Calculated properties

Calculations on amorphous Ge6As5Se89 with r2SCAN (remark: a learned potential made the glass) yield a static dielectric constant of 8.64.